{"compound": "DyV2Fe10", "space_group": "Immm, no. 71", "method": "r2SCAN", "density [g/cm³]": 7.85, "energy above competing phases [meV/atom]": 56, "states at Fermi level [per eV per atom]": 0.52}
{"compound": "Mg3WN4", "space_group": "Pmn21, no. 31", "method": "r2SCAN", "lattice thermal conductivity in its best direction at 300 K by the Boltzmann equation in r2SCAN [W/(m K)]": 41.82}
{"compound": "Re3Rh", "space_group": "P63/mmc, no. 194", "method": "r2SCAN", "magnetic moment [μB/atom]": 0.00}
{"compound": "GdRu3B2", "space_group": "P6/mmm, no. 191", "method": "r2SCAN", "largest atomic moment [μB]": 7.12, "magnetisation [T]": 0.96, "size of the spin polarisation at Fermi level [%]": 18, "lead of parallel spins over the best other order [meV per magnetic atom]": 35}
{"compound": "rock-salt scandium bismuthide", "space_group": "Fm-3m, no. 225", "method": "r2SCAN+rVV10", "shear modulus [GPa]": 38, "Young's modulus [GPa]": 95}
{"compound": "CuCrVS4", "space_group": "Imma", "method": "r2SCAN", "density [g/cm³]": 4.09, "energy above competing phases [meV/atom]": 3, "cohesive energy [eV/atom]": 4.35, "states at Fermi level [per eV per atom]": 0.33}
{"compound": "ferric titanate", "space_group": "C2/c, no. 15", "method": "r2SCAN", "magnetic moment [μB/atom]": 0.00}
{"compound": "Na2Zn2Se3", "space_group": "C2/c, no. 15", "method": "HSE06", "volume [Å³/atom]": 23.7}